Simulation summary

PET-OMat-S (machine-learned potential) predicts that the neutral Rh vacancy in La4Rh3 (I-43d) (28-site supercell, μ_Rh at the Rh-rich limit) has a ΔE_f of 1.3 eV.

PET-OMat-S (machine-learned potential) gives a Mo-for-Zr substitution in Hf3Zr3IrSb2 (P31m) (1 of 9 replaced) an energy of substitution of 1.7 eV.

DFT-r2SCAN predicts that Sc4N2Se3 (010) (C2/m) (slab thickness = 3.7 Å) has a theoretical E_g of 2.9 eV.

Stillinger-Weber (force field) predicts that Cd4HgSeTe4 (Cm) (remark: without LO-TO splitting) has a maximum zone-center phonon frequency (no LO-TO splitting) of 233 cm^-1.

DFT-HSE06 gives a neutral Ga vacancy (site 2 of 3) in Ga3As2Sb (P-4m2) (24-atom cell, from the pure elements) (remark: doubtful: it includes the strain energy of another functional's geometry) a ΔE_f of 3.0 eV.

DFT-PBEsol gives Cd2MgZn3S6 (Pm) a V/N of 22 Å³ per atom.

DFT-r2SCAN predicts that Zn substituting for Pd in Pt2PdNi6 (P42/mnm) (1 in 4) has a density of states within about 0.4 eV of the Fermi energy of 1.022 states/eV per atom, a spin polarization around the Fermi energy of -68.93 % and a highest spin magnetic moment among all atomic sites of 0.868 Bohr magnetons.

TM predicts that a neutral Sb-on-In antisite (next to 1 As and 3 Sb) in In2Al4AsSb5 (P1) (24-atom supercell, referenced to the pure elements) (remark: doubtful: it includes the strain energy of another functional's geometry) has a ΔE_f of 1.2 eV.

DFT-HSE06 predicts that MgYAu2 (P4/mmm) has a V/N of 21 Å³ per atom.

DFT-PBEsol predicts that the (100) surface of Au3Ag2In2 (C2/m) (11.8 Å film) has a density of states within about 0.2 eV of the Fermi energy of 0.280 states/eV per atom.

DFT-HSE06 predicts that Ca2HfIr3 (P63/mmc) (remark: doubtful: it includes the strain energy of another functional's geometry) has a ΔH_f of -0.6 eV atom⁻¹.

TASK predicts that a (110)-oriented film of SrCaSn (approx. thickness 11 Å, Mg instead of the outermost Ca) has an ionisation energy of 3.3 eV.

DFT-PBEsol gives SrCo2Ga2 (P4/nmm) a V/N of 17 Å³ per atom.

PBEsol+D3(BJ) predicts that AuSn3Sb (001) (P21/c) (slab thickness = 5.9 Å) (remark: doubtful) has a density of states within about 0.2 eV of the Fermi energy of 0.546 states/eV per atom.

r2SCAN+SOC gives LaPdSn2 (001) (Cmcm) (slab thickness = 6.9 Å) a density of states within about 0.2 eV of the Fermi energy of 0.820 states/eV per atom.

DFT-HSE06 gives a (110)-oriented film of HfTiNbSn (approx. thickness 12 Å, In instead of the outermost Sn) an electron work function of 4.5 eV.

DFT-r2SCAN predicts that Li3Hg2In3S8 (P-4) has a theoretical E_g of 1.8 eV.

DFT-PBEsol predicts that AmCl3 (0001) (P63/m) (slab thickness = 8.2 Å) has a mean distance to the closest neighbouring atom of 2.686 angstrom, a vertical distance between the film's topmost and bottommost nuclei of 6.839 angstrom and a shortest interatomic distance of 2.661 angstrom.

DFT-HSE06 predicts that beta-Ti3Au (Pm-3n) has a density of states within about 0.4 eV of the Fermi energy of 0.654 states/eV per atom.

r2SCAN+D3(BJ) gives HfTaTe (P4/nmm) a V/N of 23 Å³ per atom.

r2SCAN+D3(BJ) predicts that a Hg-for-Ga substitution in In3GaSe4 (Pmm2) (1 of 4 replaced) (remark: doubtful) has an energy of substitution of 1.3 eV.

PBEsol+DMFT gives VSiSb (100) (P4/nmm) (slab thickness = 3.5 Å) a largest paramagnetic-state d-shell local moment at long times of 1.991 Bohr magnetons and a max. d-shell μ_inst of 2.624 Bohr magnetons.

optB86b-vdW predicts that the (11-20) surface of NaICl2 (P63/mmc) (10.9 Å film) has an electron affinity (EA) of 4.3 eV.

PET-OMat-S (machine-learned potential) predicts that the neutral P vacancy (site 2 of 4) in In2Al5P4Sb3 (Cm) (70-atom supercell, referenced to the pure elements) has a ΔE_f of 3.2 eV.